[transition-state theory on HSE06-D3(BJ)//r2SCAN+rVV10] amorphous SiO2 with 4.1 OH per nm², carrying the product of O-H* + Mo(cht)(CO)3 → O-Mo(CO)3(cht·H)*, H2 adsorbed, 1.45 nm² cell, gas at 10 Pa (remark: not checked against measurements; one patch of a glass that a learned potential made; the slab has a lower form): log10 of the equilibrium fractional coverage by the intact molecule, ignoring reactions (250 °C) = -7.4
[DD-r2SCAN] zinc-blende Si₀.₅Ge₀.₅, vacant Si site (Va_Si), ordered alloy, total magnetic moment 3 μB for q = -1 and 2 μB for q = -2 (remark: the spin is unsure): transition level above valence band (-1/-2) = 0.85 eV, transition level below conduction band (-1/-2) = 0.25 eV
[RPBE] the Σ21 (4-21)[11-2] symmetric tilt grain boundary in bcc Mo (remark: the same calculation in r2SCAN missed its lab check): grain boundary energy = 1.949 J/m²
[PBEsol (partly with r2SCAN force constants) + T-matrix and Boltzmann transport] ZnInGaO₄ (indium gallium zinc oxide) (R3m), Zn vacancy, orientationally averaged, ordered configuration, -2 charge state, without scattering by free carriers (remark: the same calculation in r2SCAN missed its lab check on dopants that give free carriers; the defect's scattering is probably a little low; the real, disordered material conducts heat much less well; a lower structure may have been missed; this charge state may not be the stable one): threshold defect concentration (lowering the lattice thermal conductivity at 300 K by 10%) = 2.6e+19 cm⁻³, threshold defect concentration (lowering the lattice thermal conductivity at 300 K by 50%) = 4.7e+20 cm⁻³
[RPBE on r2SCAN geometries] CoSi2 (Fm-3m), Sn migration by the vacancy mechanism, on Si's site, paired with a vacancy of Si (remark: the same calculation in r2SCAN missed its lab check; a structure wasn't relaxed in its final electronic state): activation energy of diffusion at a fixed vacancy concentration = 1.09 eV
[r2SCAN+rVV10 + harmonic transition-state theory on rescaled rev-vdW-DF2 geometries and vibrations] O diffusion from a deeper to a shallower site at Al/Sc-terminated Al₃Sc(111), most weakly bound atom of a 4.6 atoms/nm² O adlayer (4 per cell), the rest remaining adsorbed, from its most stable site at a depth of 2.15–4.3 Å to its most stable subsurface site within 2.15 Å of the surface (remark: not checked against measurements; a lower route may have been missed): log10 of the rate constant in s⁻¹ (200 °C) = 9.4, log10 of the rate constant in s⁻¹ (300 °C) = 10.0, log10 of the rate constant in s⁻¹ (400 °C) = 10.5
[DD-r2SCAN] wurtzite GaN (P63mc), Al on Ga's site next to interstitial H, in its lowest form at each charge (remark: not checked against measurements): lowest principal value of the elastic dipole (positive if it expands the crystal) (charge -1, Fermi level at the valence band top) = -0.6 eV, middle principal value of the elastic dipole (positive if it expands the crystal) (charge -1, Fermi level at the valence band top) = 0.6 eV, highest principal value of the elastic dipole (positive if it expands the crystal) (charge -1, Fermi level at the valence band top) = 6.6 eV
[HSE06 on r2SCAN geometries] a-InZnO (In:Zn = 1:2), Zn atom (bonded to 4 O at 1.95 to 2.13 Å), defect-free, melt-quenched sample 1 (remark: such values missed their lab check; a learned potential made the glass): quadrupole coupling C_Q of ⁶⁷Zn = 23.1 MHz
[PBEsol] a (001) superlattice of anatase TiO2 and SnO2, 3 and 1 cation planes in turn, stress-free, space group P-4m2, the ideal anatase cell's axes a ≤ b (remark: the same calculation in r2SCAN+rVV10 missed its lab check): soft-mode frequency along a = 101 cm-1, soft-mode frequency along b = 101 cm-1, soft-mode frequency along c = 337 cm-1, soft-mode share of the ionic permittivity along a = 0.31, soft-mode share of the ionic permittivity along b = 0.31, soft-mode share of the ionic permittivity along c = 0.32
[CCSD(T)//ωB97X-D3(BJ)] electron-induced dipolar dissociation of gaseous SbF₂Br into Br⁻ and SbF₂⁺ (remark: not checked against measurements): thermochemical threshold energy at 0 K = 8.34 eV
[RPBE on rescaled r2SCAN geometries] Au (gold) (Fm3̄m), freestanding 1.43-nm-thick (111)-oriented thin film, thickness 6 ML, temperature 300 K, current direction [101̄] (remark: not checked against measurements): ballistic conductance per width (Fermi level shifted by -0.2 eV) = 16.2 G₀/nm, ballistic conductance per width (Fermi level shifted by -0.1 eV) = 16.5 G₀/nm, ballistic conductance per width (Fermi level shifted by +0.1 eV) = 16.6 G₀/nm, ballistic conductance per width (Fermi level shifted by +0.2 eV) = 16.8 G₀/nm
[harmonic transition-state theory on r2SCAN+rVV10//rev-vdW-DF2] reaction IrCp(CO)2* → Ir(CO)2* + (Cp)* on Al/Ir-terminated IrAl(110) (remark: the same calculation in rev-vdW-DF2 missed its lab check on barriers; DFT didn't follow the whole path): log10 of the forward rate constant in s⁻¹ (200 °C) = 7.5, log10 of the forward rate constant in s⁻¹ (300 °C) = 8.5, log10 of the forward rate constant in s⁻¹ (400 °C) = 9.2, log10 of the backward rate constant in s⁻¹ (300 °C, per site at unit coverages) = 6.8, log10 of the reaction probability per collision from the gas (300 °C) = 0.0